First-principles data

According to optB88-vdW//rev-vdW-DF2, the reaction 11 Al(CH3CH(CH2)CH3)3(g) + 2 Rh(C2H4)2Cp(g) → Rh2Al9(s) + 2 AlCp(g) + 33 CH3C(CH2)CH3(g) + 4 C2H4(g) + 33/2 H2(g) (remark: this method missed its lab check, putting depositions too far uphill) has an electronic energy of reaction of 20.47 eV, a ΔrG at 200 °C, pi = 1 bar for every gas of -14.40 eV, a ΔrG at 300 °C, pi = 1 bar for every gas of -20.61 eV and a ΔrG at 400 °C, pi = 1 bar for every gas of -26.84 eV.

According to optB88-vdW//rev-vdW-DF2, the reaction MoO2F2(g) + 6 HCOOH(g) → Mo(s) + 6 CO2(g) + 3 H2(g) + 2 H2O(g) + 2 HF(g) (remark: this method missed its lab check, putting depositions too far uphill) has an electronic energy of reaction of 0.58 eV, a ΔrG at 200 °C, pi = 1 bar for every gas of -3.36 eV, a ΔrG at 300 °C, pi = 1 bar for every gas of -4.05 eV and a ΔrG at 400 °C, pi = 1 bar for every gas of -4.75 eV.

At the optB88-vdW//rev-vdW-DF2 level, the reaction Ru(acac)2(CO)2(g) + Al(CH3)3(g) → RuAl(s) + 1/2 CH3CHCHC(CH3)O(g) + 3 CH3CCH(g) + 3/2 HCHO(g) + 2 CO(g) + 2 H2O(g) (acac: acetylacetonate) (remark: this method missed its lab check, putting depositions too far uphill) shows an electronic energy of reaction of 8.72 eV, a ΔrG at 200 °C, pi = 1 bar for every gas of 3.10 eV, a ΔrG at 300 °C, pi = 1 bar for every gas of 2.04 eV and a ΔrG at 400 °C, pi = 1 bar for every gas of 0.99 eV.

At the r2SCAN+rVV10//rev-vdW-DF2 level, the reaction NbF5(g) + Si2Cl6(g) + 11/2 H2(g) → NbSi2(s) + 6 HCl(g) + 5 HF(g) (remark: this method missed its lab check, putting depositions too far uphill) shows an electronic energy of reaction of 7.86 eV, a ΔrG at 200 °C, pi = 1 bar for every gas of 5.68 eV, a ΔrG at 300 °C, pi = 1 bar for every gas of 5.17 eV and a ΔrG at 400 °C, pi = 1 bar for every gas of 4.67 eV.